HfNiSi in Pnma, #62, at the r2SCAN equilibrium geometry, lattice constants ordered b < a < c by LAK → areal ballistic conductance for transport normal to the (001) plane 0.0557 ×10¹⁵ S/m², areal ballistic conductance for transport normal to the (100) plane 0.0500 ×10¹⁵ S/m², areal ballistic conductance for transport normal to the (010) plane 0.0693 ×10¹⁵ S/m², areal ballistic conductance for transport normal to the (110) plane 0.0666 ×10¹⁵ S/m², areal ballistic conductance for transport normal to the (101) plane 0.0561 ×10¹⁵ S/m², areal ballistic conductance for transport normal to the (011) plane 0.0672 ×10¹⁵ S/m²
two-atom system of uncharged C and Rb in free space, lowest electronic state found, classical scattering, repulsive part of the potential, vs. center-of-mass energy by scalar-relativistic LDA (remark: not checked against measurements) → elastic momentum-transfer cross section Qm at 100 eV 2.55 Å², elastic momentum-transfer cross section Qm at 300 eV 1.44 Å², elastic momentum-transfer cross section Qm at 1000 eV 0.642 Å², elastic momentum-transfer cross section Qm at 3000 eV 0.273 Å²
bare W(110), tetrakis(dimethylamido)hafnium adsorbed on a full inhibitor layer of benzotriazole (bound by benzotriazole → C6H5N3*; 2.0 per nm²), less one molecule per cell,, 1.48 nm² cell, gas at 10 Pa by transition-state theory on optB88-vdW//r2SCAN+rVV10 (remark: not checked against measurements; with estimated vibrations) → log10(θ) at adsorption-desorption equilibrium for the intact molecule, 250 °C, reactions ignored -1.3
α-cristobalite SiO2(101) with 4.9 single silanols per nm², etch step (*O)3SnF + H2O(g) → (*O)2SnF(OH)···*OH (H2O adding across the Sn-O back bond; Sn in place of the reacting Si atom), 1.63 nm² cell by rev-vdW-DF2//r2SCAN+rVV10 (remark: r2SCAN+rVV10 missed its lab check on barriers) → Ea (from the adsorbed state) 0.61 eV, energy of the transition state with respect to the infinitely separated reactants -0.26 eV, backward barrier 0.31 eV
an isolated pair of neutral Ne and Ca atoms, lowest electronic state found, relative to the separate atoms by scalar-relativistic Hartree-Fock (remark: not checked against measurements) → interatomic potential energy U(r) at r = 0.9 Å 72.94 eV, interatomic potential energy U(r) at r = 1 Å 51.04 eV, interatomic potential energy U(r) at r = 1.1 Å 36.06 eV, interatomic potential energy U(r) at r = 1.2 Å 25.08 eV, interatomic potential energy U(r) at r = 1.3 Å 17.09 eV, interatomic potential energy U(r) at r = 1.4 Å 11.47 eV
amorphous indium zinc oxide with an atomic In:Zn ratio of 1:2, O atom (bonded to 1 In and 3 Zn; 3.45 Å from the defect) at an O vacancy (charge +2; the missing O was bonded to 1 In and 3 Zn; nearest metals In at 2.3 Å, Zn at 2.4 Å, Zn at 2.5 Å, Zn at 2.7 Å and Zn at 3.3 Å) by r²SCAN (remark: not checked against measurements; a learned potential made the glass; without the cell's charged background, about 0.2 eV higher per unit of positive charge; with the core hole its sign may differ) → initial-state O 1s core-level binding energy shift relative to the O average in the defect-free film 0.49 eV, initial-state O 1s core-level binding energy shift relative to the same atom in the defect-free structure 0.00 eV
bare TiN(100), surface N atom (bonded to 4 Ti, and to Si of the adsorbate; 0.5 Å above the adsorbate-free surface's top heavy atom) beside intact adsorbed Si(nPr)Cl3, coverage 0.86 per nm² by PBEsol ΔSCF on r2SCAN+rVV10 geometries (remark: its lab check passed, but had no case like this; at best metastable, as a reacted form is lower; a bond of the surface opens) → binding energy of the N 1s photoemission line (zero at the Fermi level, calibrated using one measured line) 397.48 eV, N 1s chemical shift referenced to the substrate's own N 1s line 0.05 eV
initially bare m-HfO2(-111) after substitution of 6.9 O/nm² by 2 Br per O removed, reaction O(surface) + 2 HBr(g) → 2 Br(surface) + H2O(g), 1.31 nm² surface cell by RPBE//r2SCAN+rVV10 (remark: not checked against measurements; a rebuilt layer, which a real surface needn't reach) → avg. reaction energy, zero to current coverage -0.01 eV, average reaction energy from 5.3 per nm² to this coverage 0.67 eV
O⁻ production by DEA to gas-phase NbO(NH2)3 with Nb(NH2)3 as the neutral fragment by CCSD(T)//ωB97X-D3(BJ) (remark: not checked against measurements; some of this molecule's thresholds have a large triples correction; a structure keeps a stray imaginary mode) → thermochemical reaction threshold ΔE(0 K) 6.68 eV
Si(100)-(2×1), with one H on each dimer atom, band of the rock of CH3 bonded to Al (the highest in wavenumber of 3 such; one mode per cell) at the reacting site after the step Si-H* + AlMe3 → Si-AlMe2* + CH4, 1.2 nm² cell by rev-vdW-DF2 (remark: the product may have lower forms) → band position (harmonic approximation) 716 1/cm
cadmium-doped wurtzite ZnO (41.7% of cation sites), unstressed, one Zn28Cd20O48 SQS, uniform polarity inversion across the flat-layer hexagonal state by PBEsol (remark: not checked against measurements) → barrier height for polarization switching 88.6 meV per formula unit, energy of the polarization-reversed state with respect to the starting state, for a fixed dopant arrangement -1.0 meV per formula unit
free-standing (001)-cut membrane of rutile-structured TiO2 (P42/mnm) comprising 12 cationic layers, unpassivated by r2SCAN+rVV10 (remark: not checked against measurements) → mean bond length in cation plane 1 from each surface, averaged over both sides 1.820 Å, mean bond length in cation plane 2 from each surface, averaged over both sides 1.927 Å, mean bond length in cation plane 3 from each surface, averaged over both sides 1.922 Å, mean bond length in cation plane 4 from each surface, averaged over both sides 1.939 Å, mean bond length in cation plane 5 from each surface, averaged over both sides 1.938 Å, mean bond length in cation plane 6 from each surface, averaged over both sides 1.942 Å
InMe3 adsorbed on bare GaN(10-10), coverage 1.01 per nm², reacted: split into InCH3 (on Ga and N), CH3 (on N) and CH3 (on Ga), 2 In-C bonds opened by r2SCAN+rVV10 (remark: not checked against measurements; other products may be lower) → reactive adsorption energy from the gas (negative if exothermic) -3.51 eV
reaction of NbCl5 with SiH2Cl2 to form Nb(SiHCl2)Cl4 and HCl in the gas phase by transition-state theory with Eckart tunneling on CCSD(T)//ωB97X-D3(BJ) (remark: not checked against measurements; its basis overbinds saddles with such heavy atoms, so the barrier is probably too low) → log10(k∞/cm³ molecule⁻¹ s⁻¹) at 100 °C -32.9, log10(k∞/cm³ molecule⁻¹ s⁻¹) at 200 °C -29.0, log10(k∞/cm³ molecule⁻¹ s⁻¹) at 300 °C -26.5, log10(k∞/cm³ molecule⁻¹ s⁻¹) at 400 °C -24.7
OH-terminated a-MoO3 (4.1 OH/nm²) as a model for molybdenum native oxide, Hf(NO3)4 adsorbed, 1.46 nm² supercell by optB88-vdW//r2SCAN+rVV10 (remark: not checked against measurements; one patch of a glass that a learned potential made) → adsorption energy for molecular (undissociated) adsorption, negative if favourable -1.37 eV
bare (0001) face of ruthenium, dichlorobis(cyclopentadienyl)hafnium adsorbed on a full inhibitor layer of butanethiol (bound by BuSH → C4H9S* + ½ H2; 5.7 per nm²), 1.57 nm² supercell by transition-state theory on optB88-vdW//r2SCAN+rVV10 (remark: not checked against measurements; with estimated vibrations) → log10 of the rate coefficient for molecular desorption in s⁻¹ at 150 °C 10.5, log10 of the rate coefficient for molecular desorption in s⁻¹ at 250 °C 11.9, log10 of the rate coefficient for molecular desorption in s⁻¹ at 350 °C 12.8